Pd₅Sr in P6/mmm | LDA | lattice constant a: 5.309 Å | unit-cell parameter c: 4.317 Å; vs observed: a = 5.411, c = 4.416 Å (Cu5Ca type, X-ray diffraction)
ordered Ta₀.₂₅Nb₀.₇₅As₀.₇₅P₀.₂₅ in P1 | GGA-PBE | enthalpy of formation: -0.7 eV/atom
B₅N₂P₃(010) slab in Imm2, 14.8-Å-thick slab | r²SCAN | conduction band minimum below the vacuum level: 5.2 eV
Pt5CdAs in P4/mmm, Pb substituting for As, 1 in 4 | GGA-PBEsol | density of electronic states g(E) within roughly 0.4 eV on either side of the Fermi level: 0.503 states/eV per atom
Sb₂S₃ in Pnma, free-standing 2D crystal, 2 monolayers | PBE+D3 | calculated band-gap energy: 1.2 eV; vs observed: bulk Sb2S3 (Pnma): band gap 1.62 eV
litharge (PbO), free-standing 2D crystal, 3 monolayers | rev-vdW-DF2 | calculated band-gap energy: 1.7 eV; vs observed: bulk PbO (tetragonal, P4/nmm): band gap 1.9 eV (indirect)
ordered CsI₀.₅Br₀.₅ in P4/mmm | PBE+D4 | bulk modulus K: 10 GPa
Ga₃As₂Sb(100) slab in I4̄m2, 8.2-Å-thick slab | GGA-PBEsol | ionisation energy: 4.7 eV
ordered InSbS₁.₅Te₁.₅ in Cm | PET-OMat-S+D3(BJ) (machine-learned potential) | minimum optical phonon frequency ω_min at the Γ point (imaginary modes negative): 40.33 1/cm
alpha-Ti(0001) slab in P6₃/mmc, 9.2-Å-thick slab | GGA-PBEsol | γ_surf: 2.2 J m-2; vs observed: Ti (P63/mmc): mean surface energy 1.7 J/m²
W₃Ta₂Ti(100) slab in P2/m, 11.2-Å-thick slab | GGA-PBE | calculated band-gap energy: 0.0 eV
NbTiGe₄(010) slab in Amm2, 9.3-Å-thick slab | GGA-PBE | work function φ: 4.4 eV
MoReS4 in C2/m | PBE+D3(BJ) | density of electronic states g(E) within roughly 0.4 eV on either side of the Fermi level: 0.414 states/eV per atom
wurtzite CdSe | PBE0@PBE | calculated largest energy gap near the Fermi level: 2.311 eV | calculated occupied-unoccupied gap: 2.311 eV; vs observed: band gap 1.74 eV (300 K)
SnHfS₄(110) slab in Imma, 7.7-Å-thick slab | GGA-PBEsol | ionisation energy: 6.2 eV
ferruccite (NaBF₄) in Cmcm, (001) slab, 13.8-Å-thick slab | SevenNet-l3i5 (machine-learned potential) | γ_surf: 0.2 J m-2